DFT results

Compound & Symmetry & Theory & Remark & E_mix (ref. MgO and ZnO, both Fm-3m) [meV/atom] \\
\hline
MgZnO₂ & P4/mmm & r²SCAN & - & -3.278 \\
Mg3ZnO4 & Pm-3m & HSE06 & doubtful: it includes the strain energy of another functional's geometry & -2.119 \\
MgZn₃O₄ & Pm-3m & PBE & doubtful: it includes the strain energy of another functional's geometry & -5.006 \\